Computed values

Within OFR2, CaMoF6 in Fm-3m is found to have a heat of formation of -2.97 eV/atom.